Calculated properties

| compound | system | theory | remark | result |
|---|---|---|---|---|
| a free-standing (211) film of 5 cation layers cut from antipolar orthorhombic (Pbca) ZrO2 | indexed on a 10.1 × 5.3 × 5.1 Å cell, with 4 × (O replaced by 2 F) on each face per 91 Å² cell | one-shot HSE06 on r²SCAN+rVV10 orbitals and geometries | not checked against measurements; the k-mesh can miss a band edge | VBM depth below the mean vacuum level of the two faces 9.00 eV; average electron affinity (EA) of the top and bottom surfaces 3.41 eV; calculated electronic band gap (counting any surface states) 5.59 eV |
| freestanding ZrO2 membrane with (100) faces and 6 cation layers, derived from the polar oIII polymorph (Pca2_1) | 1×2 surface supercell, polar axis c, bare, 1 Hf on the Zr sublattice per 51 Å² cell, dopants in the middle layers | r²SCAN+rVV10 | not checked against measurements; the doped film is only metastable; the k-mesh can miss a band edge | VBM depth below the mean vacuum level of the two faces 7.57 eV; average electron affinity (EA) of the top and bottom surfaces 3.57 eV; calculated electronic band gap (counting any surface states) 3.99 eV |
| unsupported 6-cation-layer HfO2 (001) slab cleaved from the antipolar Pbca phase | (hkl) on the 10.0 × 5.2 × 5.0 Å cell, no adsorbates, 1 Ti replacing Hf per 52 Å² in-plane cell, dopants in the first subsurface cation plane | r²SCAN+rVV10 | not checked against measurements; the k-mesh can miss a band edge | IP (surface near the dopants) 6.89 eV; ionisation energy of the far face 7.09 eV; electron affinity E_ea of the film face nearer the dopant atoms 4.44 eV; E_vac − E_CBM at the far surface 4.63 eV; calculated electronic band gap (counting any surface states) 2.45 eV |
| a free-standing (100) film of 6 cation layers cut from polar orthorhombic (Pca21) HfO2 | polar axis c, 1×2 cell, bare, doped with 1 Y for Hf and 1 interstitial H per 51 Å² cell, dopants in the second cation layer | r²SCAN+rVV10 | not checked against measurements; includes a move of the H to the surface; the k-mesh can miss a band edge | IP (surface near the dopants) 6.10 eV; ionisation energy of the far face 7.67 eV; electron affinity E_ea of the film face nearer the dopant atoms 2.60 eV; E_vac − E_CBM at the far surface 4.17 eV; calculated electronic band gap (counting any surface states) 3.50 eV |
| a free-standing (001) film of 2 cation layers cut from α-PbO2-type (Pbcn) SnO2 | indexed on a 4.7 × 5.7 × 5.2 Å cell, bare | r²SCAN+rVV10 | not checked against measurements; the film left that phase as it relaxed, and what it became depends on the search; the k-mesh can miss a band edge | VBM depth below the mean vacuum level of the two faces 7.63 eV; average electron affinity (EA) of the top and bottom surfaces 6.16 eV; calculated electronic band gap (counting any surface states) 1.48 eV |
| a free-standing (111) film of 5 cation layers cut from cubic (fluorite, Fm-3m) CeO2 | with 3 NH3 taken up on each face per 51 Å² cell | one-shot HSE06 on r²SCAN+rVV10 orbitals and geometries | not checked against measurements; some molecules are loosely bound and turn easily; sensitive to the arrangement of H; the k-mesh can miss a band edge | VBM depth below the mean vacuum level of the two faces 5.71 eV |
| unsupported (100) slab of rutile TiO2 (space group P42/mnm) containing 6 cation layers | each face: 1 O sites substituted by 2 Cl per site, 2×2 cell, 54 Å² | one-shot HSE06 on r²SCAN+rVV10 orbitals and geometries | not checked against measurements; the k-mesh can miss a band edge | VBM depth below the mean vacuum level of the two faces 8.84 eV |
| a free-standing (0001) film of 7 cation layers cut from wurtzite (P63mc) ZnO | 2×2 cell, with 2 × (OH⁻ added on the positive face and H⁺ added on the negative face), doped with 1 Be for Zn per 36 Å² cell, dopants in the middle layers | one-shot HSE06 on r²SCAN+rVV10 orbitals and geometries | not checked against measurements; sensitive to the arrangement of H; the k-mesh can miss a band edge | IE (positive polar face) 5.32 eV; ionization energy (IE) at the face with negative polarization charge 5.54 eV; electron affinity of the positive polar surface 2.84 eV; electron affinity (negative polarization face) 3.06 eV; calculated electronic band gap (counting any surface states) 2.49 eV |
| free-standing (100) slab of tetragonal (P42/nmc) HfO2 with 3 cation layers | bare slab, Miller indices for a 3.6 × 3.6 × 5.2 Å cell | r²SCAN+rVV10 | not checked against measurements; the film left that phase as it relaxed, and what it became depends on the search; the k-mesh can miss a band edge | IE (higher-E_vac face) 7.93 eV; ionization potential (IP) at the face with the lower vacuum level 7.42 eV; electron affinity χ on the side with the higher vacuum level 3.11 eV; electron affinity χ at the face with the lower vacuum level 2.60 eV; calculated electronic band gap (counting any surface states) 4.82 eV |